First-principles data

r²SCAN predicts that BaYCuSe3 (No. 11) has a density of 5.37 g/cm³, an energy above competing phases of 28 meV/atom and a cohesive energy of 4.76 eV/atom.
r2SCAN+rVV10 predicts that RbGa4Ge (No. 31) has a density of 5.06 g/cm³, an energy above competing phases of 149 meV/atom, a cohesive energy of 2.85 eV/atom and a states at Fermi level of 0.27 per eV per atom.
r²SCAN predicts that C15 SrIr2 has a density of 13.75 g/cm³, an energy above competing phases of 52 meV/atom, a cohesive energy of 5.66 eV/atom and a states at Fermi level of 0.62 per eV per atom.
r²SCAN predicts that Sr2CeZrO6 (P21/c) has a density of 5.60 g/cm³, an energy above competing phases of 23 meV/atom and a cohesive energy of 6.53 eV/atom.
r²SCAN predicts that Ir5Ge3 (No. 166) has a density of 15.83 g/cm³, an energy above competing phases of 118 meV/atom, a cohesive energy of 6.04 eV/atom and a states at Fermi level of 0.34 per eV per atom.
r²SCAN gives LiMg6ScGa8Al8O32 (No. 1) a density of 4.54 g/cm³ and a cohesive energy of 5.67 eV/atom.
HSEsol gives K7Ba8CuNb8S32 (P1) a density of 3.35 g/cm³ and an energy above competing phases of 10 meV/atom.
r2SCAN+rVV10 predicts that mercury titanate (HgTiO3) (No. 161) has a density of 8.64 g/cm³, an energy above competing phases of 50 meV/atom and a cohesive energy of 5.00 eV/atom.
r²SCAN gives ordered Cd0.5Zn0.5SiP2 (No. 82) a density of 3.70 g/cm³, an energy above competing phases of 14 meV/atom and a cohesive energy of 3.51 eV/atom.
r²SCAN predicts that perovskite lanthanum tungsten nitride has a density of 9.35 g/cm³, an energy above competing phases of -93 meV/atom and a cohesive energy of 6.47 eV/atom.
r²SCAN predicts that CsSc3Rh2Sn (No. 139) has a density of 5.57 g/cm³, a cohesive energy of 4.57 eV/atom and a states at Fermi level of 0.448 per eV per atom.
r2SCANh gives Y7Cu16TaO32 (No. 5) a density of 6.51 g/cm³ and an energy above competing phases of 22 meV/atom.
r²SCAN predicts that TiNb2Al3 (No. 123) has a density of 5.28 g/cm³, an energy above competing phases of 34 meV/atom, a cohesive energy of 5.11 eV/atom and a states at Fermi level of 0.47 per eV per atom.
r2SCAN+rVV10 gives BiSnNb2S4 (No. 14) a density of 6.21 g/cm³, an energy above competing phases of 79 meV/atom, a cohesive energy of 4.90 eV/atom and a states at Fermi level of 0.47 per eV per atom.
r2SCAN+rVV10 gives calcium silicon nitride (CaSiN2) (No. 122) a density of 3.36 g/cm³, an energy above competing phases of 13 meV/atom and a cohesive energy of 5.65 eV/atom.
r²SCAN gives Sc3ThZrCN4 (No. 12) a density of 6.64 g/cm³, an energy above competing phases of 100 meV/atom, a cohesive energy of 6.80 eV/atom and a states at Fermi level of 0.14 per eV per atom.
r²SCAN gives Zn3BeS4 (R3m) a density of 3.78 g/cm³, an energy above competing phases of 37 meV/atom and a cohesive energy of 3.51 eV/atom.
r²SCAN predicts that Sr2AgReO6 (No. 14) has a density of 6.71 g/cm³, an energy above competing phases of 24 meV/atom and a cohesive energy of 5.32 eV/atom.
r²SCAN gives CeCmO4 (No. 141) a density of 9.44 g/cm³, an energy above competing phases of 8 meV/atom and a cohesive energy of 6.55 eV/atom.
r2SCAN+rVV10 predicts that WC-type zirconium monosulfide (No. 187) has a density of 5.76 g/cm³, a cohesive energy of 6.43 eV/atom and a states at Fermi level of 0.07 per eV per atom.
r²SCAN gives Ca12CoMn3Zr16O48 (No. 1) a density of 4.59 g/cm³, an energy above competing phases of 49 meV/atom and a cohesive energy of 6.73 eV/atom.
r²SCAN gives lutetium pyrosilicate (Lu2Si2O7) (No. 227) a density of 8.00 g/cm³, an energy above competing phases of 120 meV/atom and a cohesive energy of 6.81 eV/atom. Measurements on Lu2Si2O7 (type C (monoclinic), C2/m) find a density of 6.02 g/cm³ (powder, 293 K, pycnometer).
r²SCAN predicts that NaTi17Ta3C14O10 (No. 164) has a density of 5.62 g/cm³, an energy above competing phases of 59 meV/atom, a cohesive energy of 7.06 eV/atom and a states at Fermi level of 0.26 per eV per atom.
r²SCAN gives HoIrGe (No. 62) a density of 12.96 g/cm³, an energy above competing phases of -38 meV/atom and a states at Fermi level of 0.31 per eV per atom.